HSE06 gives a W dopant on a Zn site (W_Zn) in zinc telluride ZnTe (substitution level 1/16) a substitution energy of 4.94 eV.
GAM predicts that a Ge dopant on a C site (Ge_C) in trigonal silver fulminate (AgNCO) (substitution level 1/6) (remark: doubtful: it includes the strain energy of another functional's geometry) has a substitution energy of 0.57 eV.
HSE06+D3(BJ) predicts that a Sb dopant on a Ti site (Sb_Ti) in trigonal titanium tin selenide TiSnSe₄ [P3̄m1, trigonal] (substitution level 1/6) has a substitution energy of 3.24 eV.
r²SCAN gives Pd substituting for Ag (next to 5 Ag, 4 Au and 3 In) in Au2Ag3In2 [C2/m] (1 in 12) a substitution energy of -0.54 eV.
HSE06 gives a Pt dopant on a Rh site (Pt_Rh) in orthorhombic niobium rhodium silicide NbRhSi [Pnma, orthorhombic] (substitution level 1/8) (remark: doubtful: it includes the strain energy of another functional's geometry) a substitution energy of 0.16 eV.
MACE-MPA-0 (machine-learned potential) predicts that a C dopant on a N site (C_N) (site 2 of 6) in trigonal indium aluminum nitride In₂AlN₃ [P3m1, trigonal] (substitution level 1/18) has a substitution energy of 1.92 eV.
LDA predicts that a Se dopant on a Sb site (Se_Sb) in orthorhombic GaAl₃N₂Sb₂ [Cmm2, orthorhombic] (substitution level 1/8) (remark: doubtful: it includes the strain energy of another functional's geometry) has a substitution energy of -0.98 eV.
SevenNet-l3i5 (machine-learned potential) gives F substituting for O in PuO2 [Fm-3m] (1 in 16) a substitution energy of -0.51 eV.
r²SCAN predicts that a Nb dopant on a Ta site (Nb_Ta) in tetragonal MgTaNi₂ intermetallic [P4/mmm, tetragonal] (substitution level 1/8) has a substitution energy of 0.24 eV.
GGA-PBEsol predicts that a W dopant on a Ga site (W_Ga) in zinc-blende GaN [F4̄3m, cubic] (substitution level 1/16) has a substitution energy of 4.31 eV.
HSE06 gives a Te dopant on an I site (Te_I) (3-fold site) in monoclinic Rb₂NbBr₂I₄ [C2/m, monoclinic] (substitution level 1/16) (remark: doubtful: it includes the strain energy of another functional's geometry) a substitution energy of 0.58 eV.
GGA-PBEsol predicts that a Hf dopant on a Ti site (Hf_Ti) in rhombohedral TiNiAl₅ intermetallic [R3m, rhombohedral] (substitution level 1/4) has a substitution energy of 0.24 eV.
MS-B86bl gives a Sc dopant on an Y site (Sc_Y) in tetragonal Mg₃YPd₄ intermetallic [P4/mmm, tetragonal] (substitution level 1/4) (remark: doubtful: it includes the strain energy of another functional's geometry) a substitution energy of -0.24 eV.
r2SCAN+D3(BJ) gives Br substituting for Te in ZnSb2Te [R3m] (1 in 7) a substitution energy of -0.26 eV.
GGA-PBEsol gives an In dopant on a W site (In_W) in triclinic CuWO₄ (substitution level 1/4) (remark: not the ground state; doubtful) a substitution energy of 6.25 eV.
GGA-PBEsol gives Ag substituting for Mo in A15 Mo3Al [Pm-3n] (1 in 24) a substitution energy of 2.48 eV.